First-principles data

formula & symmetry & system & method & remark & electronic density of states near the Fermi level (within about 0.4 eV) [states/eV per atom] \\
\hline
tetragonal Co2 Hf1 Si2 & No. 139 & Pt-for-Co substitution (Pt(Co)), 1-in-10 replacement & LDA & - & 0.566 \\
tetragonal Ba2 Mg4 Sb1 Sn3 & No. 115 & Bi-for-Sb substitution (Bi(Sb)), 1-in-4 replacement & HSE12 & doubtful & 0.179 \\
rhombohedral Al1 Au4 Mg1 Sc2 & No. 166 & - & r2SCAN & - & 0.431 \\
tetragonal Ge3 Ir4 Mg1 Sr2 & No. 115 & - & HSE03 & - & 0.313 \\
AlB2-type ZrB2 & No. 191 & W-for-Zr substitution (W(Zr)), 1-in-8 replacement & TM & - & 0.177 \\
rhombohedral Al6 Au1 Ge4 La2 & No. 166 & neutral Al on the Au site (Al(Au)), 52-atom simulation cell & r²SCAN+D3(BJ)-ATM & - & 0.300 \\
tetragonal Al4 Cu1 Rh5 & No. 123 & - & r²SCAN+SOC & - & 0.356 \\
tetragonal Pd2 Ru1 Ta1 & No. 123 & Nb-for-Ta substitution (Nb(Ta)), 1-in-8 replacement & HSE06 & - & 0.495 \\
tetragonal As2 Ba1 Ir1 Ni1 & No. 119 & neutral Ni interstitial (Ni(i)), 25-atom simulation cell & r2SCAN & - & 0.529 \\
tetragonal Po1 Se1 & No. 123 & - & PBEsol+SOC & - & 0.651 \\
monoclinic Ge1 Sb1 Te3 & No. 8 & - & r²SCAN+rVV10 & - & 0.487 \\
rutile WO2 & No. 136 & - & r2SCAN & - & 0.278 \\